bare W(110) vs. amorphous Si₃N₄ (4.3 nm⁻² NH₂, 4.3 nm⁻² NH), initial uptake of tetrakis(dimethylamido)hafnium after the inhibitor iodoethane (100 Pa; a layer with a one-molecule gap in each cell wherever it stays), precursor at 10 Pa | transition-state theory on optB88-vdW//r2SCAN+rVV10 (no better than guessing on published processes) (remark: r2SCAN+rVV10 missed its lab check on sticking probabilities; first steps on ideal surfaces, not a film's selectivity; one patch of a glass that a learned potential made; the slab has a lower form; this approach missed its lab check on selectivity; uptake on W(110) may be too high) | log10[uptake rate on W(110) / uptake rate on Si₃N₄] at 150 °C -8.2 | log10[uptake rate on W(110) / uptake rate on Si₃N₄] at 250 °C -7.0 | log10[uptake rate on W(110) / uptake rate on Si₃N₄] at 350 °C -5.9